DFT-HSE06 predicts that Cu3Ni2Pt(11-20) (P-6m2) (7.7 Å thin film) (remark: doubtful) has a work function of 4.39 eV.
DFT-PBEsol gives the (100) surface of Sc2InN3 (P4/nmm) (6.4 Å film) a work function of 3.63 eV.